Simulation summary

fluorinated (-111)-oriented slab of monoclinic ZrO<sub>2</sub> with 18.0 × 10¹⁴ fluorine atoms per cm², ligand transfer F* + GaCl3 → Cl* + GaFCl2, which hands Cl to a top Zr atom (originally bonded to 5 F and 3 O), 1.33 nm² cell; r2SCAN+rVV10 (remark: other bonds change too; the starting site has a lower form; the surface is metastable, as it has a lower form); length of the Cl–Zr bond formed in the reaction, in the product geometry: 2.36 angstrom